First-principles data

At the DFT-r2SCAN level, Nb2GaN (space group P6_3/mmc, no. 194) shows a theoretical E_g of 0.00 eV.
At the r2SCAN+rVV10 level, AuTa2S6 (space group C2/m, no. 12) shows a theoretical E_g of 0.00 eV.
According to DFT-HSE06, C16H9ClO4 (space group P-1, no. 2) has a theoretical E_g of 3.70 eV.
According to DFT-HSE06, C6H10N8O5 (space group P-1, no. 2) has a theoretical E_g of 4.51 eV.